compound & symmetry & system & functional & remark & result \\
\hline
the reaction Al(N(CH3)2)* → Al* + N(CH3)2* on Al/Rh-terminated RhAl(110) precovered with 4.0 Cl per nm² & - & 1.01 nm² cell & r2SCAN+rVV10//rev-vdW-DF2 & the same calculation in rev-vdW-DF2 missed its lab check on clean surfaces' barriers; the barrier may be too high, as the path starts above the reactants' lowest state; the layer rearranges into a higher form than its reference, and a lower one may exist & E$_{TS}$ − E$_{IS}$, with the adsorbed reactant as initial state 1.93 eV; TS energy shift, covered minus clean surface, gas-referenced 0.83 eV \\
Si(110) covered with hydrogen except at the reacting site & - & band of the Si-H stretch of SiH bonded to three Si (2 modes per cell) at the reacting site after the step SiH2Cl2(g) → SiH2Cl* + Cl* (at two bonded surface atoms (bare Si and bare Ge)), 1.3 nm² cell & rev-vdW-DF2 & the product may have lower forms & ⟨d⟩ of the stretching bonds 1.502 angstrom \\
amorphous Zr2Al2O7 & - & one Ar atom, at one cell's lowest site, centred 2.5 Å from the nearest atom of the undisturbed glass, closest contact Ar to O 2.64 Å & r2SCAN on r2SCAN+rVV10 geometries & not checked against measurements; a learned potential made the glass & E(host + dissolved gas) − E(host) − E(free gas) 1.40 eV \\
cubic Y$_2$O$_3$ & - & pair made of a substitutional Ge impurity at the Y site and a substitutional Hf impurity at the Y site (Ge$_{Y}$–Hf$_{Y}$), charge 0, on the Y site with 6 O at 2.28 Å and the Y site with 6 O at 2.25 to 2.33 Å, atom: Ge with 3 O at 2.00 to 2.05 Å, part of the defect & r2SCAN ΔSCF & such values missed their lab check & Ge 2p core-level shift with respect to Ge_Y in the +1 charge state -1.58 eV; initial-state contribution to the Ge 2p core-level shift relative to substitutional Ge on the Y site in charge state +1 -1.47 eV; final-state contribution to the Ge 2p core-level shift relative to Ge on the Y site in charge state +1 -0.11 eV \\
gaseous WF(OH) & - & name: fluoro(hydroxo)tungsten & binary-encounter-Bethe (BEB) theory on G0W0 levels//ωB97X-D3(BJ) & not checked against measurements; a ground state's spin is unsure & total ionisation cross section σ$_{ion}$ for 8 eV electrons 0.144 Å²; total ionisation cross section σ$_{ion}$ for 10 eV electrons 0.804 Å²; total ionisation cross section σ$_{ion}$ for 12 eV electrons 1.61 Å²; total ionisation cross section σ$_{ion}$ for 15 eV electrons 2.68 Å²; total ionisation cross section σ$_{ion}$ for 20 eV electrons 4.52 Å²; total ionisation cross section σ$_{ion}$ for 30 eV electrons 6.91 Å² \\
alpha-Al$_2$O$_3$ & R$\bar{3}$c & pair made of a substitutional C impurity at the Al site and a substitutional Y impurity at the Al site (C$_{Al}$–Y$_{Al}$), in its lowest form at each charge & hybrid DFT (HSE06) & not checked against measurements & relaxation volume at charge -1, Fermi level at the top of the valence band 15.4 Å^3; charge-state -1 relaxation volume, Fermi level pinned to the conduction band edge 7.2 Å^3; strain derivative of the defect formation energy, dE_f/dε, for biaxial tension in the (001) plane, q = -1, E$_F$ at the VBM -378 meV/%; lowest slope of formation energy vs. tensile strain among defect orientations, uniaxial stress along [100], charge -1, Fermi level at the valence band maximum -182 meV/%; max ∂E$_{form}$/∂ε for [100] uniaxial stress, tension positive, maximum taken over orientations, charge state q = -1, ε$_F$ = VBM -75 meV/% \\
hydroxylated m-HfO$_2$($\bar{1}$11) surface (OH coverage: 2.3 nm⁻² terminal, 2.3 nm⁻² bridging) & - & band of the torsion of OH bonded to Hf (mixed with the Hf-O stretch of OH bonded to Hf; motion of the slab's own bonds; 2 modes per cell) at the reacting site before the step O-H* + MoF6 → O-MoF5* + HF, 1.3 nm² cell & rev-vdW-DF2 & such values missed their lab check in r2SCAN+rVV10; other bonds also changed, which the equation doesn't show; less sure, as it couples to atoms that were held & ω$_{harm}$ (intensity-weighted mean) 521 cm-1 \\
V & Im-3m & B trapped at a vacancy & DFT (r2SCAN) & not checked against measurements; run without spin, though r2SCAN would give the crystal moments & log10 of the vacancy concentration per host atom required to trap 50% of the B at 100 °C -32.1; log10 of the vacancy concentration per host atom required to trap 50% of the B at 400 °C -18.0; log10 of the vacancy concentration per host atom required to trap 50% of the B at 800 °C -11.5 \\
NH$_3$-mediated hydrolytic cleavage of the Si–Si bond of the silicon model cluster Si(SiH$_3$)$_3$-SiH$_3$ in water & - & 3 further explicit waters, etchant at 1 mol/L, associative path & LC-ωPBE-D3(BJ)/SMD//B3LYP-D4 & this method missed its lab check & complexation free energy at 25 °C (reactant complex minus separated reactants) 28.4 kJ/mol; G(TS1) − G(separated reactants) for Si–O bond formation with H transfer at 25 °C 89.5 kJ/mol; G(first intermediate, adduct) − G(separated reactants) at 25 °C 82.2 kJ/mol; Gibbs free energy of TS2 (Si–Si bond cleavage) relative to the separated reactants at 25 °C 121.9 kJ/mol; Gibbs free energy of the second intermediate (bond cleaved, new group on the central atom) relative to the separated reactants at 25 °C 110.4 kJ/mol; product-complex free energy at 25 °C, referenced to the free reactants -8.5 kJ/mol \\
fluorine-on-oxygen substitutional defect in InGaZnO$_4$ (amorphous) & - & mean over sites & HISS & a learned potential made the glass; not checked against measurements; a lower hop is often missed; one hop doesn't show how mobile it is; the sites that gave a value needn't be typical & lowest E$_m$ for one F hop, q = +1 1.91 eV \\
alpha-cristobalite SiO$_2$ (101) surface carrying 4.9 × 10¹⁴ single silanols/cm² & - & band of the O-H stretch of hydrogen-bonded OH bonded to Hf and Si (one mode per cell) at the reacting site before the step O-HfCl3* + H2O2 → O-HfCl2(OOH)* + HCl (earlier: HfCl4 binds at O-H and loses Cl as HCl), 1.6 nm² cell & rev-vdW-DF2 & not checked against measurements & infrared intensity I$_⊥$ (per cell, field perpendicular to the surface plane) 0.7 km/mol \\
Ni$_3$Si & Pm$\bar{3}$m & interstitial Cu atom (Cu$_{i}$) & optB86b-vdW on r2SCAN geometries & not checked against measurements; it pushes an atom of Ni off its site & Cu defect formation energy (reference: elemental bulk Cu) 3.67 eV \\
periclase (MgO) & - & substitutional Cr impurity at the Mg site (Cr$_{Mg}$), charge +1, spin 3/2, about Oh symmetry, nucleus: Cr with 6 O at 2.02 Å, part of the defect and with the most spin & DD-PBE0 on HSE06 geometries & not checked against measurements & ⁵³Cr quadrupolar coupling constant C$_Q$ 0.00 MHz \\
one hydrogen atom on free-standing single-layer hexagonal BN containing a single nitrogen vacancy & - & the relaxed defect's two sides differ, and one is called the upper, at the transition state for passing through & r2SCAN+rVV10 & - & net spin magnetisation 0.00 μB \\
HfC & Fm-3m & F trapped at a vacancy of C, F next to 6 Hf, including the vacancy's formation, F taken from F2 gas, removed C referred to the pure element & RPBE on rescaled r2SCAN geometries & not checked against measurements & heat of solution without zero-point correction -2.72 eV; energy of solution corrected for zero-point vibrations using r2SCAN frequencies -2.71 eV \\
gas-phase insertion Pt(CH3)3Cp + SiF2 → Pt(SiF2CH3)(CH3)2Cp & - & - & transition-state theory with Eckart tunneling on r2SCAN-D4//ωB97X-D3(BJ) & the same calculation in ωB97M-V missed its lab check on rates; spin-contaminated; may be far slower at low pressure & base-10 logarithm of the limiting high-pressure rate constant k$_∞$ in cm³ molecule⁻¹ s⁻¹ at 100 °C -19.8; base-10 logarithm of the limiting high-pressure rate constant k$_∞$ in cm³ molecule⁻¹ s⁻¹ at 200 °C -18.8; base-10 logarithm of the limiting high-pressure rate constant k$_∞$ in cm³ molecule⁻¹ s⁻¹ at 300 °C -18.1; base-10 logarithm of the limiting high-pressure rate constant k$_∞$ in cm³ molecule⁻¹ s⁻¹ at 400 °C -17.5 \\
wurtzite AlN & P6$_3$mc & pair made of a substitutional Ge impurity at the Al site and a substitutional Zr impurity at the Al site (Ge$_{Al}$–Zr$_{Al}$), charge -1, spin 1/2, about Cs symmetry & DD-PBE0 on HSE06 geometries & - & summed spin population Σρ(Al) 0.15 electrons; summed spin population Σρ(Ge) 0.13 electrons; summed spin population Σρ(N) 0.25 electrons; summed spin population Σρ(Zr) 0.47 electrons \\
P on Ta's site in amorphous TaC & - & mean over sites & RPBE on r2SCAN geometries & not checked against measurements; a learned potential made the glass; some hops differ from the host atom's; sites were chosen for an easy hop of the host's atom & dopant–vacancy pair binding energy, adjacent Ta vacancy, positive if attractive 0.59 eV; difference in vacancy-mediated diffusion activation energy from Ta self-diffusion, taken as barrier difference less vacancy binding energy -1.31 eV \\
gas-phase reaction Cr(Me-amd)3 → Cr(Me-amd)2 + Me-amd & - & Me-amd: N,N'-dimethylacetamidinato & a collision-limit estimate on ωB97M(2)//PBE0-D3(BJ) & not checked against measurements & upper bound on log10(k∞/s⁻¹) at 200 °C -12.9; upper bound on log10(k∞/s⁻¹) at 300 °C -7.2; upper bound on log10(k∞/s⁻¹) at 400 °C -3.1 \\
adsorbed Au monomer on compressively strained Rh(111) (1.5%, biaxial) & - & - & r2SCAN+rVV10 & this method missed its lab check on metal adatoms; the slab's magnetism may be an artefact & adatom adsorption energy, E$_{ads}$ = E(slab+atom) − E(slab) − E(atom) -3.431 eV \\
gas-phase reaction Ru(Me-amd)3 + H2O → Ru(OH)(Me-amd)2 + HMe-amd & - & Me-amd: N,N'-dimethylacetamidinato & transition-state theory on r2SCAN-D4//PBE0-D3(BJ) & not checked against measurements; the saddle lies below the separated products; the barrier from the reactants' complex may be much higher & log10 of the effective first-order rate constant in s⁻¹ for 100 Pa of coreactant at 200 °C -0.1; log10 of the effective first-order rate constant in s⁻¹ for 100 Pa of coreactant at 300 °C 1.2; log10 of the effective first-order rate constant in s⁻¹ for 100 Pa of coreactant at 400 °C 1.5 \\
freestanding ZrO$_2$ membrane with (001) faces and 6 cation layers, derived from the monoclinic P21/c polymorph & - & 2×1 cell, bare, doped with 2 Nd for Zr and 1 O vacancy per 54 Å² cell, dopants in the second cation layer & r2SCAN+rVV10 & not checked against measurements; includes a lasting rearrangement of the host & solution energy of Nd taking up hexagonal Nd$_2$O$_3$ and giving off monoclinic ZrO$_2$ -0.227 eV per Nd; doping-induced change in the vacuum level difference (dopant-side surface minus opposite surface) -0.51 eV \\
wet-etch step in which HF in water breaks the Si-Ge bond of the SiGe cluster model Si(GeH$_3$)(OH)$_2$-GeH$_3$ & - & no further explicit waters, etchant at 1 mol/L, direct path with no adduct & LC-ωPBE-D3(BJ)/SMD//B3LYP-D4 & this method missed its lab check & complexation free energy at 25 °C (reactant complex minus separated reactants) 4.4 kJ/mol; transition-state free energy relative to infinitely separated reactants at 25 °C (Si–F bond forms as Si–Ge bond breaks, with H transfer) 159.5 kJ/mol; product-complex free energy at 25 °C, referenced to the free reactants -112.4 kJ/mol \\
wurtzite ZnO & - & pair made of a substitutional Ag impurity at the Zn site and an interstitial Li atom (Ag$_{Zn}$–Li$_{i}$), charge 0, atom: Ag with 4 O at 2.16 to 2.50 Å, 1 Li at 2.51 Å and 1 Zn at 2.79 Å, part of the defect & r2SCAN ΔSCF & such values missed their lab check, which had only other elements & Ag 3d core-level shift with respect to Ag_Zn in the -1 charge state 1.10 eV; initial-state contribution to the Ag 3d core-level shift relative to substitutional Ag on the Zn site in charge state -1 1.28 eV; final-state contribution to the Ag 3d core-level shift relative to Ag on the Zn site in charge state -1 -0.18 eV \\